Calculated properties

- Ti5Co2AlC5 (P4/mmm): DFT-PBEsol mass per unit volume 5.49 g/cm^3, energy relative to the most stable decomposition products 43 meV atom⁻¹, Fermi-level density of states 0.37 per eV per atom
- LiMnPo2 (Pnnm): DFT-r2SCAN mass per unit volume 7.54 g/cm^3, energy relative to the most stable decomposition products 25 meV atom⁻¹, cohesive energy of the solid 2.80 eV per atom, Fermi-level density of states 0.22 per eV per atom
- ZrAsF (Pnma): r²SCAN+rVV10 mass per unit volume 6.35 g/cm^3, energy relative to the most stable decomposition products 195 meV atom⁻¹, cohesive energy of the solid 5.52 eV per atom
- YC (Pccn): r²SCAN+rVV10 mass per unit volume 4.93 g/cm^3, energy relative to the most stable decomposition products 38 meV atom⁻¹, cohesive energy of the solid 6.47 eV per atom, Fermi-level density of states 0.38 per eV per atom
- SrW4Ge (Pmm2): DFT-r2SCAN mass per unit volume 12.07 g/cm^3, energy relative to the most stable decomposition products 67 meV atom⁻¹, cohesive energy of the solid 6.43 eV per atom, Fermi-level density of states 0.45 per eV per atom
- Ba2LuO5 (P-1): DFT-r2SCAN mass per unit volume 6.45 g/cm^3, energy relative to the most stable decomposition products 67 meV atom⁻¹, cohesive energy of the solid 5.50 eV per atom, Fermi-level density of states 0.15 per eV per atom
- Ge3Se4 (P3): r²SCAN+rVV10 mass per unit volume 4.76 g/cm^3, energy relative to the most stable decomposition products 9 meV atom⁻¹, cohesive energy of the solid 3.54 eV per atom
- Sr2LaSi (P21/c): DFT-r2SCAN mass per unit volume 3.46 g/cm^3, energy relative to the most stable decomposition products 30 meV atom⁻¹, cohesive energy of the solid 3.44 eV per atom, Fermi-level density of states 0.60 per eV per atom
- LiBO2 (Pna21): DFT-r2SCAN mass per unit volume 2.88 g/cm^3, energy relative to the most stable decomposition products -27 meV atom⁻¹, cohesive energy of the solid 5.93 eV per atom; vs experiment: LiBO2 (P21/c): density = 2.18 g/cm³
- MoCu6 (P-1), treated as non-magnetic: DFT-r2SCAN mass per unit volume 9.31 g/cm^3, cohesive energy of the solid 4.09 eV per atom, Fermi-level density of states 0.36 per eV per atom
- ZrCo2Ag (Fm-3m): DFT-r2SCAN mass per unit volume 8.62 g/cm^3, energy relative to the most stable decomposition products 255 meV atom⁻¹, cohesive energy of the solid 4.43 eV per atom, Fermi-level density of states 0.44 per eV per atom
- Sr2TeO5 (P21/c): DFT-r2SCAN mass per unit volume 5.31 g/cm^3, energy relative to the most stable decomposition products -8 meV atom⁻¹, cohesive energy of the solid 4.85 eV per atom
- MgB50C2 (P222): DFT-r2SCAN mass per unit volume 2.50 g/cm^3, energy relative to the most stable decomposition products 12 meV atom⁻¹, cohesive energy of the solid 6.21 eV per atom
- ZrTa2C2 (Cm): DFT-r2SCAN mass per unit volume 11.73 g/cm^3, energy relative to the most stable decomposition products 29 meV atom⁻¹, cohesive energy of the solid 8.16 eV per atom, Fermi-level density of states 0.20 per eV per atom
- B2 HfOs: r²SCAN+rVV10 mass per unit volume 18.10 g/cm^3, energy relative to the most stable decomposition products -244 meV atom⁻¹, cohesive energy of the solid 8.41 eV per atom, Fermi-level density of states 0.13 per eV per atom
- ZrNb2O5 (R-3): r²SCAN+rVV10 mass per unit volume 5.49 g/cm^3, energy relative to the most stable decomposition products 39 meV atom⁻¹, cohesive energy of the solid 7.24 eV per atom
- CaY2H6 (Immm): r²SCANh mass per unit volume 3.41 g/cm^3, energy relative to the most stable decomposition products 22 meV atom⁻¹
- Hf2NbFe (R-3m): DFT-r2SCAN mass per unit volume 11.35 g/cm^3, energy relative to the most stable decomposition products 71 meV atom⁻¹, cohesive energy of the solid 5.98 eV per atom, Fermi-level density of states 0.76 per eV per atom
- Ba3Sb2 (Pnma): r²SCAN+rVV10 mass per unit volume 5.02 g/cm^3, energy relative to the most stable decomposition products -18 meV atom⁻¹, cohesive energy of the solid 3.75 eV per atom
- MgCuZn3 (Cm): DFT-r2SCAN mass per unit volume 6.46 g/cm^3, energy relative to the most stable decomposition products 30 meV atom⁻¹, cohesive energy of the solid 2.13 eV per atom, Fermi-level density of states 0.24 per eV per atom
- Sn2TaO6 (Cmmm): r²SCAN+rVV10 mass per unit volume 7.60 g/cm^3, energy relative to the most stable decomposition products 114 meV atom⁻¹, cohesive energy of the solid 5.86 eV per atom, Fermi-level density of states 0.06 per eV per atom
- Sc2SbTe5 (Pm): r²SCAN+rVV10 mass per unit volume 5.65 g/cm^3, energy relative to the most stable decomposition products 26 meV atom⁻¹, cohesive energy of the solid 3.88 eV per atom
- La3Hf4N3 (R-3m): DFT-r2SCAN mass per unit volume 10.20 g/cm^3, cohesive energy of the solid 6.19 eV per atom, Fermi-level density of states 0.642 per eV per atom
- ScF3 (P2221): DFT-r2SCAN mass per unit volume 3.44 g/cm^3, energy relative to the most stable decomposition products 41 meV atom⁻¹, cohesive energy of the solid 5.88 eV per atom; vs experiment: ScF3 (Pm-3m): density = 2.53 g/cm³ (293 K), cohesive energy = 5.86 eV per atom (heats of formation)
- YZrAsS5 (P63mc): r²SCAN+rVV10 mass per unit volume 3.77 g/cm^3, energy relative to the most stable decomposition products 138 meV atom⁻¹, cohesive energy of the solid 4.97 eV per atom
- KCd2MnO4(OH)4 (P-1): DFT-r2SCAN mass per unit volume 3.72 g/cm^3, energy relative to the most stable decomposition products 47 meV atom⁻¹, cohesive energy of the solid 3.67 eV per atom
- Pb3ZrO5 (P21/c): r²SCAN+rVV10 mass per unit volume 8.28 g/cm^3, energy relative to the most stable decomposition products 51 meV atom⁻¹, cohesive energy of the solid 5.35 eV per atom
- CuFeRu2O6 (R3): r²SCAN+U mass per unit volume 6.68 g/cm^3, energy relative to the most stable decomposition products 119 meV atom⁻¹, Fermi-level density of states 0.30 per eV per atom
- ScAg3GaBi3 (Pm): r²SCAN+rVV10 mass per unit volume 9.22 g/cm^3, energy relative to the most stable decomposition products 73 meV atom⁻¹, cohesive energy of the solid 3.21 eV per atom, Fermi-level density of states 0.26 per eV per atom
- CuZr2MoN4 (C2): DFT-r2SCAN mass per unit volume 6.68 g/cm^3, energy relative to the most stable decomposition products 94 meV atom⁻¹, cohesive energy of the solid 6.13 eV per atom, Fermi-level density of states 0.10 per eV per atom
- Ru2P2Se (P21/c): r²SCAN+rVV10 mass per unit volume 7.47 g/cm^3, energy relative to the most stable decomposition products 126 meV atom⁻¹, cohesive energy of the solid 5.19 eV per atom
- La2AlWN5 (P21/c): DFT-r2SCAN mass per unit volume 6.75 g/cm^3, energy relative to the most stable decomposition products 123 meV atom⁻¹, cohesive energy of the solid 6.15 eV per atom